According to DFT-PBEsol, the LaPdGaAl (11-20) surface (space group #160) (4.2 Å film) has an average DOS within approximately ±0.2 eV of the Fermi level of 1.216 states/eV per atom.
According to PBEsol+DMFT, Ag replacing Fe (Ag_Fe) (site 1 of 3) in MnFe6Co7 (space group #10) (16.7% Ag) has a largest long-lived d-shell local moment in the paramagnetic state of 3.002 μB and a largest instantaneous d-shell moment m_inst of 3.305 μB.
At the MGGAC level, Cu replacing Ni (Cu_Ni) in PtPdNi2Si2 (space group #99) (1 in 8) shows an average DOS within approximately ±0.4 eV of the Fermi level of 0.258 states/eV per atom.
At the r2SCAN+rVV10+SOC level, a neutral Sb-on-Ca antisite in Ca2Pd4InSb3 (space group P-4m2) (30-atom cell, from the pure elements) (remark: doubtful: it includes the strain energy of another functional's geometry) shows a defect formation energy of 2.89 eV.